Simulation summary

Crystal, Space group, Method, Bulk elastic modulus [GPa]
RbAsO3, "Pm-3m, No. 221", DFT (LDA), 131